Relaxed structures from a DFT study of interstitial H in amorphous Sn-Zn oxide (Sn:Zn = 1:2)

They can include metastable forms and reference structures, such as a clean host or a free molecule. Learned potentials proposed many of the starting structures, and made any amorphous part.

A periodic cell (HO88Sn22Zn44, charge -1), relaxed in r2SCAN:
155
Lattice="12.3566 0 0 0 12.3566 0 0 0 12.3566" pbc="T T T"
O 8.297 0.794 0.022
Zn 4.042 10.847 0.108
Zn 6.234 0.93 0.158
Zn 2.837 1.686 0.204
Zn 10.609 5.792 0.27
O 2.153 7.687 0.424
O 0.892 1.514 0.594
O 4.734 2.327 0.665
Zn 11.48 2.399 0.695
O 4.499 8.999 0.725
Zn 6.422 9.536 0.671
O 7.152 4.325 0.793
O 5.76 11.507 0.758
O 4.277 5.579 0.915
Zn 11.241 9.164 0.924
Sn 7.647 6.368 0.979
O 2.676 11.84 1.122
O 11.601 7.209 1.211
O 8.112 8.457 1.199
Sn 0.497 11.955 1.205
O 0.943 4.463 1.351
O 9.644 2.713 1.454
Zn 1.084 6.375 1.496
O 0.391 10.032 1.837
O 11 0.247 1.974
Sn 8.991 0.844 1.998
O 9.418 5.816 1.973
Zn 2.087 9.016 2.006
O 7.075 1.54 2.247
Zn 7.197 3.475 2.583
Zn 6.378 11.729 2.615
O 2.813 1.907 2.706
Zn 4.787 2.217 2.679
O 6.627 6.335 2.667
O 10.395 9.111 2.74
O 8.368 11.399 2.655
Zn 4.83 5.538 2.808
Zn 10.149 3.995 2.872
O 6.386 9.703 2.907
Sn 1.536 3.42 2.982
Sn 8.368 9.353 3.029
O 12.008 2.608 3.135
Sn 10.703 7.068 3.12
O 1.264 7.563 3.086
O 2.799 4.967 3.219
Sn 2.944 12.113 3.162
O 0.936 12.261 3.225
O 4.861 0.321 3.326
O 3.079 10.043 3.444
O 5.479 3.785 3.607
O 11.42 5.284 3.592
Zn 4.807 8.979 3.595
Sn 11.642 0.819 4.036
O 8.488 3.92 4.027
O 4.342 7.135 3.973
Zn 11.949 9.876 3.955
O 9.53 1.237 4.096
Zn 7.761 5.787 4.125
O 8.817 7.45 4.1
Sn 2.452 6.59 4.322
O 11.025 11.41 4.835
O 11.284 7.956 4.966
O 8.534 9.897 4.994
O 1.466 3.239 5.066
Zn 9.079 11.748 5.092
Zn 12.024 4.516 5.218
Zn 5.017 0.524 5.289
O 3.015 12.079 5.255
Sn 8.725 2.539 5.606
O 1.111 5.857 5.582
O 4.785 9.359 5.63
O 0.772 9.922 5.622
O 6.765 2.139 5.711
O 4.122 2.199 5.725
Sn 5.457 3.786 5.686
O 6.576 5.532 5.669
O 10.569 3.338 5.832
Sn 2.816 10.044 5.813
O 6.505 11.783 5.769
O 0.206 0.927 5.938
Zn 2.158 1.456 5.867
O 3.862 5.122 5.908
O 2.559 7.963 5.911
Sn 9.471 8.276 5.936
Zn 4.511 7.359 6.101
Zn 0.529 7.837 6.22
Zn 6.525 9.906 6.264
O 8.909 0.586 6.699
Sn 2.166 4.391 6.668
Zn 12.097 11.238 6.695
O 9.21 6.407 6.792
O 7.573 8.384 6.885
Zn 11.899 2.333 7.069
O 8.362 3.712 7.298
O 0.174 4.213 7.293
Zn 10.049 4.69 7.29
Sn 7.176 6.471 7.312
O 10.288 9.485 7.315
Sn 6.945 0.316 7.509
O 2.439 2.623 7.741
O 2.717 10.474 7.714
Zn 4.321 2.167 7.765
O 5.598 3.638 7.809
O 5.275 7.025 7.842
O 12.257 7.1 7.88
O 4.998 0.458 8.132
O 7.043 10.753 8.294
O 2.328 5.429 8.413
Zn 9.998 0.435 8.464
O 10.637 2.212 8.457
O 11.842 11.769 8.546
Zn 8.725 9.793 8.566
Zn 11.105 8.303 8.732
O 7.579 1.385 9.024
Sn 7.301 3.355 9
Sn 0.347 5.476 8.954
Zn 3.759 6.551 8.982
O 7.543 5.6 9.074
O 10.653 5.067 9.158
Zn 3.22 9.702 9.257
O 9.322 8.199 9.585
Zn 2.291 2.832 9.674
O 9.513 11.35 9.705
O 0.495 3.587 9.938
Zn 9.281 6.246 9.852
Zn 4.303 0.332 9.976
Zn 6.157 10.51 9.992
O 12.342 9.064 10.051
Sn 10.795 3.169 10.186
O 3.186 8.075 10.242
Sn 11.416 10.791 10.301
O 8.797 3.455 10.446
O 2.575 1.052 10.528
Zn 6.321 5.878 10.495
O 4.335 10.77 10.484
O 6.122 3.805 10.64
O 4.347 5.793 10.693
O 0.607 6.167 10.816
Zn 0.678 0.947 10.866
H 5.575 0.933 10.913
Zn 1.266 7.966 10.983
O 11.201 1.451 11.149
O 7.411 9.995 11.306
O 2.8 3.54 11.47
Zn 8.872 8.625 11.506
Zn 8.65 11.531 11.459
O 0.418 11.467 11.591
Zn 0.974 4.44 11.767
O 9.006 6.56 11.752
O 10.261 10.077 11.917
Sn 4.658 4.085 11.976
O 11.182 4.109 11.984
O 6.268 7.117 11.955
Sn 4.101 7.306 12.104
Zn 8.356 3.058 12.257

A periodic cell (HO88Sn22Zn44, charge -1), relaxed in HSE06:
155
Lattice="12.3566 0 0 0 12.3566 0 0 0 12.3566" pbc="T T T"
O 8.316 0.784 0.041
Zn 4.046 10.841 0.111
Zn 6.245 0.925 0.164
Zn 2.826 1.709 0.181
Zn 10.598 5.797 0.285
O 2.164 7.669 0.42
O 0.89 1.503 0.592
O 4.725 2.346 0.653
Zn 11.471 2.393 0.667
O 4.504 8.988 0.702
Zn 6.424 9.525 0.68
O 7.191 4.328 0.796
O 5.76 11.502 0.755
O 4.289 5.569 0.9
Zn 11.24 9.164 0.944
Sn 7.647 6.363 0.989
O 2.666 11.82 1.134
O 11.595 7.205 1.236
O 8.107 8.446 1.221
Sn 0.501 11.96 1.212
O 0.945 4.451 1.351
O 9.657 2.704 1.468
Zn 1.08 6.371 1.51
O 0.387 10.047 1.832
O 11.008 0.258 1.983
Sn 8.996 0.845 2.009
O 9.412 5.825 1.983
Zn 2.069 9.017 2.01
O 7.085 1.533 2.245
Zn 7.197 3.471 2.583
O 8.376 11.396 2.634
Zn 6.382 11.731 2.604
O 2.803 1.906 2.707
Zn 4.772 2.215 2.671
O 6.631 6.309 2.666
O 10.385 9.104 2.749
Zn 4.83 5.529 2.803
Zn 10.143 3.995 2.89
O 6.393 9.705 2.918
Sn 1.54 3.416 2.977
Sn 8.368 9.363 3.033
Sn 10.68 7.068 3.126
O 1.283 7.559 3.089
O 12.023 2.616 3.168
O 2.785 4.971 3.209
Sn 2.94 12.106 3.16
O 0.941 12.276 3.22
O 4.849 0.315 3.319
O 3.078 10.046 3.447
O 5.477 3.776 3.608
O 11.403 5.3 3.603
Zn 4.808 8.983 3.607
Sn 11.649 0.823 4.029
O 8.485 3.912 4.036
O 4.34 7.131 3.972
Zn 11.917 9.866 3.988
O 9.541 1.239 4.108
Zn 7.758 5.785 4.135
O 8.81 7.456 4.101
Sn 2.459 6.585 4.314
O 11.043 11.431 4.842
O 11.264 7.96 4.965
O 8.556 9.901 4.983
O 1.485 3.252 5.059
Zn 9.106 11.748 5.121
Zn 12.04 4.502 5.202
O 3.009 12.072 5.243
Zn 5.017 0.516 5.28
Sn 8.726 2.538 5.613
O 1.129 5.854 5.571
O 4.769 9.366 5.632
O 0.779 9.928 5.625
O 4.138 2.197 5.716
O 6.775 2.15 5.708
Sn 5.465 3.78 5.681
O 6.582 5.515 5.684
O 10.557 3.352 5.837
Sn 2.811 10.04 5.8
O 6.497 11.788 5.801
O 0.212 0.942 5.93
Zn 2.17 1.468 5.852
O 3.868 5.103 5.901
O 2.553 7.965 5.887
Sn 9.449 8.275 5.931
Zn 4.497 7.362 6.096
Zn 0.526 7.821 6.209
Zn 6.495 9.915 6.3
O 8.899 0.59 6.714
Sn 2.173 4.396 6.66
Zn 12.165 11.286 6.695
O 9.182 6.417 6.786
O 7.549 8.377 6.859
Zn 11.893 2.353 7.06
O 8.367 3.69 7.309
O 0.189 4.219 7.279
Zn 10.025 4.703 7.285
Sn 7.16 6.478 7.309
O 10.257 9.458 7.316
Sn 6.946 0.315 7.526
Zn 4.337 2.174 7.744
O 2.457 2.64 7.727
O 2.716 10.451 7.696
O 5.613 3.639 7.799
O 5.268 7.024 7.831
O 12.255 7.091 7.874
O 5.005 0.469 8.139
O 7.048 10.76 8.311
O 2.32 5.435 8.396
Zn 10.017 0.429 8.476
O 10.658 2.202 8.467
Zn 8.732 9.792 8.582
O 11.851 11.751 8.562
Zn 11.105 8.298 8.722
Sn 0.346 5.471 8.936
O 7.558 1.398 9.024
Sn 7.296 3.359 8.997
Zn 3.753 6.549 8.985
O 10.655 5.069 9.147
O 7.531 5.606 9.06
Zn 3.222 9.714 9.259
O 9.324 8.189 9.59
Zn 2.272 2.841 9.658
O 9.535 11.344 9.721
O 0.483 3.595 9.924
Zn 9.269 6.238 9.855
Zn 4.286 0.334 9.97
O 12.343 9.06 10.048
Zn 6.165 10.524 10.017
Sn 10.791 3.185 10.174
O 3.193 8.078 10.242
Sn 11.42 10.77 10.304
O 8.796 3.459 10.433
O 2.561 1.069 10.516
Zn 6.33 5.871 10.508
O 4.334 10.779 10.48
O 6.111 3.812 10.636
O 4.351 5.803 10.697
O 0.606 6.16 10.788
Zn 0.663 0.938 10.867
H 5.579 0.934 10.91
Zn 1.28 7.946 10.968
O 11.196 1.485 11.146
O 7.418 9.993 11.318
O 2.798 3.553 11.453
Zn 8.867 8.614 11.506
Zn 8.681 11.513 11.488
O 0.383 11.476 11.601
Zn 0.962 4.447 11.757
O 8.996 6.556 11.761
O 10.269 10.055 11.913
Sn 4.644 4.088 11.959
O 11.171 4.12 11.97
O 6.269 7.102 11.972
Sn 4.103 7.297 12.104
Zn 8.389 3.065 12.259

A periodic cell (HO88Sn22Zn44, charge -1), relaxed in r2SCAN:
155
Lattice="12.3566 0 0 0 12.3566 0 0 0 12.3566" pbc="T T T"
O 8.321 0.85 0.029
Zn 2.858 1.551 0.111
Zn 10.64 5.831 0.245
Zn 6.371 1.041 0.46
O 2.198 7.656 0.457
O 0.901 1.504 0.576
O 4.809 2.246 0.593
O 4.514 9.069 0.562
Zn 6.418 9.583 0.592
Zn 11.537 2.448 0.696
O 5.758 11.592 0.661
O 7.218 4.33 0.789
O 4.308 5.529 0.905
Zn 11.265 9.184 0.906
Sn 7.681 6.379 0.972
O 8.104 8.481 1.147
O 2.71 11.881 1.078
O 11.639 7.229 1.192
Sn 0.516 11.963 1.205
O 0.959 4.44 1.364
O 9.702 2.723 1.469
Zn 1.099 6.353 1.514
O 0.416 10.04 1.835
O 11.029 0.23 2.008
Sn 9.052 0.857 2.023
O 9.453 5.846 1.96
Zn 2.106 9.02 1.988
O 7.147 1.581 2.305
O 8.354 11.397 2.528
Zn 7.237 3.528 2.591
Zn 6.369 11.687 2.593
O 2.849 1.914 2.677
Zn 4.784 2.246 2.683
O 6.659 6.331 2.66
O 10.408 9.127 2.705
Zn 4.852 5.546 2.799
O 6.393 9.701 2.838
Zn 10.183 4.029 2.866
Sn 1.574 3.41 3.016
Sn 8.39 9.376 2.979
O 12.043 2.613 3.145
Sn 10.741 7.098 3.106
O 1.255 7.586 3.084
Sn 2.984 12.127 3.14
O 2.813 4.985 3.214
O 0.979 12.265 3.222
O 4.904 0.343 3.298
O 3.113 10.049 3.391
O 5.504 3.796 3.594
O 11.445 5.315 3.589
Zn 4.832 8.992 3.573
O 4.35 7.157 3.912
Sn 11.685 0.821 4.043
O 8.527 3.947 4.032
Zn 11.983 9.87 3.98
O 9.556 1.222 4.114
Zn 7.798 5.819 4.132
O 8.849 7.476 4.08
Sn 2.469 6.622 4.3
O 11.064 11.399 4.837
O 11.318 8.027 4.947
O 8.557 9.928 4.941
O 1.494 3.253 5.105
Zn 9.122 11.758 5.142
Zn 12.081 4.508 5.188
O 3.093 12.044 5.226
Zn 5.036 0.559 5.292
Sn 8.767 2.564 5.606
O 1.12 5.904 5.555
O 4.832 9.347 5.595
O 4.146 2.234 5.743
O 6.805 2.17 5.734
Sn 5.474 3.811 5.682
O 6.605 5.558 5.664
O 0.842 9.963 5.701
O 6.565 11.814 5.704
O 10.605 3.371 5.815
Sn 2.883 10.051 5.802
O 0.187 0.942 5.935
O 3.903 5.197 5.878
O 2.595 7.99 5.902
Sn 9.484 8.315 5.914
Zn 4.54 7.338 6.086
Zn 2.212 1.323 6.2
Zn 0.558 7.851 6.232
Zn 6.547 9.948 6.248
O 8.947 0.614 6.723
Sn 2.199 4.468 6.652
Zn 12.121 11.304 6.694
O 9.23 6.44 6.774
O 7.586 8.409 6.85
Zn 11.927 2.382 7.047
O 8.439 3.716 7.309
O 0.206 4.247 7.297
Zn 10.103 4.742 7.266
Sn 7.203 6.498 7.313
O 10.27 9.525 7.307
Sn 6.962 0.358 7.464
H 2.172 0.478 7.692
Zn 4.433 2.253 7.83
O 2.636 2.905 7.845
O 5.676 3.737 7.801
O 5.309 7.062 7.85
O 12.196 7.113 7.849
O 3.036 10.415 7.77
O 5.006 0.484 8.007
O 2.291 5.653 8.31
O 7.047 10.799 8.251
Zn 10.059 0.434 8.47
O 10.696 2.208 8.46
Zn 8.702 9.824 8.565
O 11.873 11.737 8.578
Zn 11.088 8.335 8.715
Zn 3.278 12.183 8.849
Sn 7.355 3.371 8.991
Sn 0.369 5.52 8.951
Zn 3.839 6.47 8.975
O 7.504 1.389 9.05
O 7.572 5.615 9.073
O 10.677 5.094 9.153
Zn 3.396 9.462 9.274
O 9.307 8.229 9.574
Zn 2.282 2.772 9.703
O 9.519 11.375 9.707
Zn 9.306 6.273 9.842
O 0.525 3.628 9.938
Zn 6.095 10.704 9.936
O 12.341 9.032 10.073
Sn 10.832 3.199 10.172
O 3.204 7.961 10.297
Sn 11.401 10.759 10.318
O 4.257 10.918 10.314
O 2.487 0.946 10.4
O 8.835 3.473 10.432
Zn 6.359 5.827 10.512
O 6.157 3.744 10.645
O 4.376 5.724 10.693
Zn 0.622 0.927 10.831
O 0.629 6.162 10.835
Zn 1.265 7.955 11.037
O 11.184 1.485 11.161
O 7.37 10.064 11.223
Zn 8.618 11.582 11.434
O 2.816 3.439 11.507
Zn 8.837 8.662 11.482
O 0.388 11.452 11.605
O 9.022 6.58 11.738
Zn 1.003 4.427 11.777
O 10.239 10.075 11.918
Sn 4.668 4.037 11.952
O 11.191 4.135 11.979
O 6.28 7.089 11.95
Sn 4.139 7.275 12.114
Zn 8.445 3.089 12.255
Zn 4.048 10.946 12.288

A periodic cell (HO88Sn22Zn44, charge -1), relaxed in HSE06:
155
Lattice="12.3566 0 0 0 12.3566 0 0 0 12.3566" pbc="T T T"
O 8.337 0.838 0.051
Zn 2.85 1.551 0.077
Zn 10.63 5.834 0.261
Zn 6.379 1.041 0.469
O 2.212 7.638 0.452
O 4.525 9.055 0.536
O 0.896 1.498 0.568
O 4.809 2.258 0.579
Zn 6.424 9.571 0.601
Zn 11.523 2.439 0.666
O 5.767 11.591 0.665
O 7.257 4.333 0.792
O 4.321 5.517 0.89
Zn 11.263 9.186 0.925
Sn 7.683 6.374 0.984
O 2.708 11.886 1.074
O 11.633 7.225 1.217
O 8.104 8.471 1.173
Sn 0.519 11.972 1.204
O 0.962 4.432 1.363
O 9.714 2.715 1.485
Zn 1.097 6.351 1.527
O 0.419 10.057 1.804
O 11.034 0.244 2.013
Sn 9.056 0.86 2.036
O 9.449 5.855 1.972
Zn 2.088 9.021 1.986
O 7.155 1.575 2.308
O 8.366 11.398 2.531
Zn 7.236 3.525 2.592
Zn 6.372 11.685 2.592
O 2.84 1.916 2.682
Zn 4.771 2.24 2.679
O 6.663 6.304 2.66
O 10.405 9.121 2.72
Zn 4.85 5.539 2.797
Zn 10.181 4.027 2.887
O 6.402 9.7 2.853
Sn 1.58 3.41 3.01
Sn 8.392 9.384 2.986
Sn 10.721 7.098 3.112
O 1.27 7.585 3.088
Sn 2.979 12.118 3.131
O 12.058 2.622 3.176
O 2.798 4.995 3.202
O 0.984 12.277 3.209
O 4.89 0.335 3.294
O 3.115 10.056 3.371
O 5.502 3.786 3.597
O 11.432 5.331 3.601
Zn 4.827 9.004 3.588
O 4.349 7.157 3.919
Sn 11.692 0.825 4.03
O 8.523 3.939 4.041
Zn 11.942 9.857 4.031
O 9.569 1.231 4.122
Zn 7.795 5.816 4.143
O 8.845 7.479 4.082
Sn 2.474 6.623 4.293
O 11.077 11.424 4.843
O 8.581 9.927 4.934
O 11.299 8.025 4.953
O 1.515 3.269 5.095
Zn 12.098 4.498 5.178
Zn 9.138 11.761 5.156
O 3.085 12.028 5.211
Zn 5.026 0.539 5.291
O 1.14 5.903 5.547
Sn 8.769 2.566 5.613
O 4.809 9.363 5.604
O 4.162 2.232 5.732
O 6.817 2.177 5.74
Sn 5.482 3.803 5.678
O 6.612 5.537 5.679
O 0.847 9.974 5.712
O 6.566 11.815 5.719
O 10.591 3.392 5.822
Sn 2.874 10.054 5.813
O 0.188 0.965 5.917
O 3.91 5.18 5.871
O 2.586 7.999 5.882
Sn 9.459 8.311 5.913
Zn 4.523 7.341 6.082
Zn 2.224 1.344 6.171
Zn 0.555 7.83 6.226
Zn 6.516 9.957 6.286
Sn 2.208 4.472 6.644
O 8.94 0.62 6.733
Zn 12.187 11.361 6.696
O 9.201 6.449 6.773
O 7.558 8.399 6.822
Zn 11.917 2.4 7.039
O 8.443 3.693 7.323
O 0.223 4.253 7.284
Zn 10.076 4.754 7.265
Sn 7.184 6.502 7.312
O 10.239 9.496 7.31
Sn 6.964 0.364 7.462
H 2.153 0.488 7.671
Zn 4.443 2.257 7.809
O 2.651 2.918 7.832
O 5.688 3.733 7.793
O 5.299 7.058 7.838
O 3.02 10.406 7.771
O 12.202 7.105 7.852
O 5.007 0.482 7.979
O 2.289 5.647 8.301
O 7.055 10.81 8.257
Zn 10.072 0.429 8.481
O 10.713 2.199 8.468
Zn 8.71 9.827 8.58
O 11.873 11.723 8.59
Zn 11.088 8.328 8.708
Zn 3.28 12.189 8.828
Sn 0.37 5.51 8.935
O 7.464 1.399 9.045
Sn 7.348 3.372 8.989
Zn 3.833 6.465 8.981
O 10.678 5.096 9.145
O 7.559 5.621 9.062
Zn 3.406 9.484 9.296
O 9.308 8.22 9.579
Zn 2.265 2.776 9.682
O 9.537 11.37 9.724
Zn 9.293 6.266 9.845
O 0.512 3.63 9.925
Zn 6.114 10.719 9.952
O 12.338 9.029 10.075
Sn 10.826 3.214 10.159
O 3.215 7.962 10.297
Sn 11.403 10.741 10.319
O 4.271 10.929 10.316
O 2.47 0.954 10.384
O 8.831 3.47 10.419
Zn 6.371 5.816 10.531
O 6.147 3.751 10.644
O 4.383 5.732 10.697
Zn 0.602 0.921 10.821
O 0.634 6.151 10.808
Zn 1.281 7.933 11.02
O 11.174 1.516 11.155
O 7.38 10.063 11.235
O 2.817 3.443 11.487
Zn 8.834 8.65 11.484
Zn 8.655 11.56 11.471
O 0.351 11.468 11.608
O 9.013 6.576 11.747
Zn 0.995 4.427 11.768
Sn 4.654 4.035 11.936
O 10.243 10.059 11.915
O 11.178 4.144 11.966
O 6.283 7.073 11.971
Sn 4.144 7.265 12.112
Zn 8.479 3.096 12.258
Zn 4.061 10.939 12.297

A periodic cell (HO88Sn22Zn44, charge -1), relaxed in r2SCAN:
155
Lattice="12.3566 0 0 0 12.3566 0 0 0 12.3566" pbc="T T T"
Zn 6.125 0.959 0.279
Zn 10.665 5.893 0.264
Zn 2.789 1.734 0.448
O 2.164 7.618 0.435
O 0.87 1.488 0.519
O 4.73 2.321 0.642
Zn 11.526 2.463 0.664
O 4.433 9.026 0.7
Zn 6.388 9.581 0.681
O 7.268 4.404 0.821
O 5.674 11.508 0.848
O 4.276 5.507 0.901
Sn 7.677 6.438 1.029
Zn 11.355 9.127 0.98
O 2.707 11.907 1.109
O 8.119 8.494 1.228
Sn 0.535 11.942 1.234
O 0.878 4.426 1.27
O 11.681 7.182 1.272
Sn 9.114 0.492 1.416
O 9.675 2.545 1.425
Zn 1.143 6.339 1.585
O 7.218 1.411 1.9
O 0.487 10.019 1.902
O 9.444 5.832 1.984
Zn 2.192 8.997 1.996
O 11.086 0.128 2.062
Zn 7.339 3.278 2.485
O 2.78 2.006 2.599
Zn 4.708 2.335 2.719
O 6.634 6.435 2.697
Zn 6.45 11.813 2.669
Zn 4.887 5.572 2.773
O 10.426 9.086 2.756
Zn 10.239 3.813 2.937
O 6.416 9.765 2.911
O 8.451 11.459 2.854
Sn 1.474 3.483 2.979
O 12.002 2.591 3.087
O 2.728 5.053 3.129
Sn 10.705 7.037 3.148
O 1.344 7.606 3.131
Sn 8.397 9.377 3.051
Sn 3.007 12.103 3.159
O 1.021 12.314 3.244
O 4.88 0.445 3.321
O 5.583 3.818 3.544
O 3.137 10.068 3.467
O 11.48 5.25 3.563
Zn 4.866 9.014 3.615
Sn 11.644 0.787 4.047
O 8.511 3.878 3.98
O 4.386 7.169 3.971
Zn 12.007 9.847 3.958
Zn 7.8 5.743 4.071
O 8.843 7.436 4.135
O 9.653 1.303 4.242
Sn 2.517 6.614 4.365
O 11.059 11.348 4.856
Zn 9.054 11.81 4.923
O 1.472 3.306 5.035
O 11.316 7.951 4.987
O 8.546 9.894 5.028
Zn 4.997 0.558 5.327
Zn 12.045 4.617 5.258
O 3.052 12.105 5.279
O 4.138 2.293 5.635
Sn 8.788 2.546 5.623
Sn 5.502 3.835 5.636
O 1.147 5.915 5.616
O 6.545 11.807 5.632
O 6.804 2.17 5.727
O 6.617 5.575 5.652
O 4.824 9.411 5.654
O 0.827 9.911 5.715
Zn 2.147 1.504 5.834
O 3.862 5.175 5.829
O 0.222 0.985 5.9
O 10.582 3.474 5.855
Sn 9.495 8.311 5.949
Sn 2.86 10.084 5.853
O 2.626 8.005 5.982
Zn 4.571 7.418 6.1
Zn 0.57 7.859 6.243
Zn 6.593 9.955 6.247
O 8.928 0.56 6.73
Sn 2.2 4.416 6.657
Zn 11.88 11.059 6.724
O 9.227 6.472 6.839
O 7.601 8.437 6.948
Zn 11.884 2.364 7.014
O 8.375 3.771 7.279
O 0.227 4.213 7.312
Zn 10.05 4.764 7.282
Sn 7.194 6.516 7.313
O 10.335 9.538 7.319
Sn 6.963 0.342 7.382
Zn 4.388 2.264 7.735
O 2.484 2.638 7.664
O 5.585 3.767 7.766
O 5.29 7.037 7.84
O 2.949 10.551 7.819
O 4.947 0.48 7.867
O 12.253 7.092 7.875
O 7.047 10.855 8.284
O 10.656 2.162 8.424
O 2.345 5.417 8.425
Zn 10.057 0.356 8.451
Zn 8.681 9.833 8.612
O 11.827 11.681 8.577
Zn 11.139 8.332 8.729
O 7.421 1.511 8.888
Sn 7.289 3.471 8.96
Sn 0.354 5.481 8.954
Zn 3.823 6.468 8.971
Zn 3.472 12.131 8.99
O 10.653 5.075 9.149
O 7.547 5.653 9.095
Zn 3.324 9.502 9.292
Zn 2.193 2.734 9.594
O 9.361 8.237 9.562
Zn 9.315 6.303 9.842
O 9.507 11.367 9.807
O 0.469 3.613 9.985
O 0.107 9.07 9.984
O 2.36 0.884 10.068
Sn 10.771 3.156 10.13
Zn 6.19 10.92 10.106
H 7.06 0.927 10.192
O 3.184 7.958 10.269
O 8.77 3.391 10.395
Sn 11.397 10.712 10.355
O 4.267 10.858 10.389
O 6.12 3.797 10.626
Zn 6.368 5.878 10.573
O 4.363 5.755 10.704
Zn 0.619 0.876 10.813
O 0.578 6.144 10.839
O 6.828 0.321 10.963
Zn 1.249 7.94 11.03
O 11.178 1.483 11.153
O 7.384 9.961 11.327
O 2.8 3.378 11.418
Zn 8.849 8.658 11.505
Zn 8.526 11.611 11.529
O 0.384 11.432 11.637
Zn 1.09 4.444 11.726
O 8.998 6.585 11.747
Sn 4.623 4.049 11.908
O 10.378 9.858 11.915
O 10.874 4.118 11.978
O 6.247 7.12 12.008
Sn 4.115 7.279 12.129
Zn 8.767 3.585 12.31
Zn 4.031 10.904 12.348

A periodic cell (HO88Sn22Zn44, charge -1), relaxed in HSE06:
155
Lattice="12.3566 0 0 0 12.3566 0 0 0 12.3566" pbc="T T T"
Zn 6.133 0.963 0.29
Zn 10.644 5.896 0.286
O 2.179 7.612 0.435
O 0.866 1.478 0.512
Zn 2.782 1.759 0.472
O 4.737 2.334 0.635
Zn 11.512 2.453 0.635
O 4.449 9.017 0.664
Zn 6.393 9.575 0.68
O 7.296 4.412 0.823
O 5.681 11.508 0.846
O 4.285 5.497 0.887
Sn 7.673 6.44 1.038
Zn 11.339 9.13 0.998
O 2.698 11.895 1.12
Sn 0.533 11.953 1.243
O 0.883 4.424 1.263
O 11.67 7.184 1.291
O 8.104 8.492 1.251
Sn 9.12 0.492 1.436
O 9.68 2.537 1.431
Zn 1.133 6.344 1.588
O 7.226 1.406 1.912
O 0.471 10.039 1.905
O 9.431 5.856 1.99
Zn 2.161 8.996 1.997
O 11.096 0.145 2.079
Zn 7.345 3.283 2.483
O 2.771 2.031 2.579
Zn 4.698 2.324 2.731
O 6.633 6.413 2.695
Zn 6.45 11.814 2.667
Zn 4.885 5.56 2.771
O 10.409 9.079 2.767
O 6.42 9.769 2.93
O 8.459 11.46 2.864
Sn 1.476 3.494 2.969
Zn 10.248 3.789 2.964
O 12.017 2.602 3.111
O 2.713 5.069 3.117
O 1.342 7.605 3.134
Sn 8.392 9.384 3.06
Sn 10.683 7.038 3.153
Sn 3.002 12.07 3.157
O 1.034 12.336 3.236
O 4.854 0.43 3.321
O 3.132 10.056 3.456
O 5.583 3.807 3.551
O 11.461 5.264 3.566
Zn 4.865 9.018 3.629
O 8.515 3.869 3.989
O 4.381 7.166 3.971
Zn 11.982 9.843 3.971
Sn 11.659 0.797 4.054
Zn 7.797 5.739 4.077
O 8.834 7.439 4.138
O 9.679 1.313 4.275
Sn 2.517 6.619 4.352
O 11.079 11.364 4.868
Zn 9.072 11.813 4.931
O 1.493 3.334 5.018
O 11.294 7.948 4.985
O 8.565 9.891 5.024
Zn 12.063 4.606 5.241
Zn 4.977 0.527 5.337
O 3.041 12.079 5.27
O 4.154 2.285 5.619
Sn 8.793 2.551 5.636
Sn 5.511 3.827 5.634
O 1.163 5.918 5.602
O 6.551 11.813 5.646
O 6.82 2.181 5.738
O 6.628 5.556 5.67
O 4.806 9.42 5.661
O 0.83 9.896 5.722
Zn 2.158 1.523 5.816
O 3.872 5.158 5.82
O 0.237 1.026 5.878
O 10.574 3.496 5.862
Sn 9.478 8.306 5.944
Sn 2.851 10.074 5.864
O 2.625 8.005 5.962
Zn 4.558 7.413 6.093
Zn 0.564 7.838 6.231
Zn 6.572 9.966 6.275
Sn 2.209 4.428 6.645
O 8.922 0.572 6.747
Zn 11.87 11.008 6.74
O 9.206 6.482 6.84
O 7.586 8.432 6.929
Zn 11.882 2.385 7.006
O 8.387 3.75 7.296
O 0.245 4.224 7.3
Zn 10.036 4.777 7.285
Sn 7.183 6.524 7.311
O 10.325 9.517 7.311
Sn 6.967 0.352 7.381
O 2.505 2.664 7.645
Zn 4.401 2.264 7.713
O 4.945 0.474 7.833
O 5.597 3.765 7.758
O 5.286 7.036 7.828
O 2.95 10.528 7.817
O 12.259 7.086 7.877
O 7.057 10.869 8.282
O 10.683 2.156 8.435
O 2.342 5.429 8.404
Zn 10.076 0.355 8.465
Zn 8.691 9.838 8.618
O 11.819 11.646 8.588
Zn 11.14 8.321 8.727
O 7.367 1.522 8.889
Sn 0.36 5.475 8.94
Sn 7.285 3.475 8.956
Zn 3.824 6.46 8.976
Zn 3.465 12.13 8.966
O 10.662 5.082 9.146
O 7.534 5.656 9.081
Zn 3.367 9.511 9.309
Zn 2.175 2.733 9.572
O 9.359 8.229 9.556
Zn 9.301 6.295 9.845
O 9.522 11.36 9.818
O 2.322 0.883 10.01
O 0.462 3.62 9.974
O 0.09 9.061 10.002
Sn 10.769 3.173 10.121
Zn 6.207 10.943 10.115
H 7.067 0.934 10.204
O 3.205 7.959 10.274
O 8.771 3.402 10.376
Sn 11.392 10.694 10.367
O 4.279 10.882 10.383
O 6.114 3.803 10.625
Zn 6.376 5.864 10.586
O 4.365 5.755 10.709
Zn 0.609 0.865 10.813
O 0.604 6.135 10.811
O 6.855 0.332 10.975
Zn 1.271 7.925 11.011
O 11.173 1.512 11.145
O 7.388 9.96 11.326
O 2.808 3.371 11.406
Zn 8.844 8.651 11.499
Zn 8.54 11.604 11.541
Zn 1.101 4.447 11.713
O 0.347 11.44 11.653
O 8.986 6.588 11.753
Sn 4.615 4.046 11.898
O 10.374 9.845 11.915
O 10.86 4.128 11.968
O 6.247 7.103 12.02
Sn 4.121 7.269 12.129
Zn 8.782 3.587 12.303
Zn 4.04 10.9 12.352
